Task: estimate the r2SCAN+rVV10 result for iron in an interstitial position in ordered CdTe₀.₂₅Se₀.₇₅ (P4̄3m).
Answer: relaxation volume of one Fe interstitial 16.0 Å³ and Fe-induced change in net cell magnetic moment (one atom added) 2.52 Bohr magnetons

Q: What does r2SCAN+rVV10 give for iron in an interstitial position in MgCd₂Se₂S (Cmc2₁)?
A: The relaxation volume of one Fe interstitial is 13.1 Å³ and the Fe-induced change in net cell magnetic moment (one atom added) is 2.12 Bohr magnetons.

Task: estimate the r2SCAN+rVV10 result for interstitial Fe in CdZnTe2 (I-42d).
Answer: relaxation volume of one Fe interstitial 12.0 Å³ and Fe-induced change in net cell magnetic moment (one atom added) 2.12 Bohr magnetons

Q: What does r2SCAN give for iron in an interstitial position in HfTaN (P4/nmm)?
A: The relaxation volume of one Fe interstitial is 17.1 Å³ and the Fe-induced change in net cell magnetic moment (one atom added) is 0.00 Bohr magnetons.

Q: What does r2SCAN+rVV10 give for iron in an interstitial position in MgHg₂Se₃ (Imm2)?
A: The relaxation volume of one Fe interstitial is 22.7 Å³ and the Fe-induced change in net cell magnetic moment (one atom added) is 3.02 Bohr magnetons.

Q: What does r2SCAN give for iron in an interstitial position in inverse spinel Zn₂SnO₄ (Imma) (remark: with one Zn atom pushed out of its site)?
A: The relaxation volume of one Fe interstitial is 26.1 Å³.

Q: What does r2SCAN+rVV10 give for iron in an interstitial position in ordered Mg₀.₂Zn₀.₈Te (P3m1) (remark: with one Zn atom pushed out of its site)?
A: The relaxation volume of one Fe interstitial is 2.3 Å³.

Q: What does r2SCAN give for iron in an interstitial position in ordered In₀.₅Al₀.₅O (R3̄m)?
A: The relaxation volume of one Fe interstitial is 24.5 Å³ and the Fe-induced change in net cell magnetic moment (one atom added) is 2.99 Bohr magnetons.

Task: estimate the r2SCAN result for iron in an interstitial position in TaW₃ (Immm).
Answer: relaxation volume of one Fe interstitial 19.1 Å³ and Fe-induced change in net cell magnetic moment (one atom added) 0.00 Bohr magnetons

Task: estimate the r2SCAN+U result for iron in an interstitial position in La₂NiO₄ (Cmce).
Answer: relaxation volume of one Fe interstitial 21.0 Å³ and Fe-induced change in net cell magnetic moment (one atom added) 2 Bohr magnetons

Task: estimate the r2SCAN+rVV10 result for iron in an interstitial position in Cd₃Se₂S (Cc).
Answer: relaxation volume of one Fe interstitial 22.6 Å³ and Fe-induced change in net cell magnetic moment (one atom added) 3.1 Bohr magnetons

Q: What does r2SCAN+rVV10 give for iron in an interstitial position in MgCdZn₂Se₄ (I4̄2m)?
A: The relaxation volume of one Fe interstitial is 16.3 Å³ and the Fe-induced change in net cell magnetic moment (one atom added) is 2.07 Bohr magnetons.